DFT results

| compound | symmetry | functional | formation energy per atom [eV/atom] |
|---|---|---|---|
| ZrGe3Si2N8 | R-3m | DFT (PBEsol) | -0.49 |
| SnSr4Te5 | No. 139 | r2SCAN meta-GGA | -1.67 |